First-principles data

At the SevenNet-l3i5 (machine-learned potential) level, Na2Ta2Se3S (P3m1, #156) (-2% biaxial strain in the (0001) plane) shows a strain energy of 8.657 meV per atom and an average in-plane stress (tensile positive) of -3.513 GPa.

At the MACE-MPA-0 (machine-learned potential) level, CaMg5ZnCu intermetallic (C2, #5) shows an atomic volume of 23 Å³ per atom.